First-principles data

rhombohedral KScO2 (R-3m, no. 166), (0001) biaxial strain, ε∥ = +1.6%, ε⊥ = 0
functional: MACE-MPA-0 (machine-learned potential)
strain-induced change in total energy: 6.461 meV per atom
average in-plane stress (tensile positive): 4.416 GPa

Sc2VN3 (P-3m1), +3.6% uniaxial strain along [11-20], other dimensions held
functional: LDA
remark: doubtful
strain-induced change in total energy: 18.74 meV per atom